Substitutional rhenium on the hafnium site (Re_Hf) in monoclinic HfO2 (P21/c, no. 14) (μ_tot(q = -1) = 2 μB, μ_tot(q = -2) = 3 μB) was studied in HISS (remark: a lower electronic state was found; one charge is never the lowest (negative U); the spin is unsure; one vibration describes it poorly; such values missed their lab check), where its Huang–Rhys factor in charge state -1, starting from the geometry of charge state -2 equals 100, its energy of the effective phonon mode at charge -1, 1D configuration coordinate for the -1/-2 transition equals 23 meV and its energy of the effective phonon mode at charge -2, 1D configuration coordinate for the -1/-2 transition equals 18 meV.

The sodium interstitial (Na_i) in alpha-quartz O2Si (P3221, no. 154) (total magnetization (μB): 1 for q = 0, 0 for q = -1, metastable minimum for q = -1) was studied in r2SCAN (remark: one charge is never the lowest (negative U); one vibration describes it poorly; from an extrapolated curve; such values missed their lab check), where its Huang–Rhys factor in charge state -1, starting from the geometry of charge state 0 equals 30.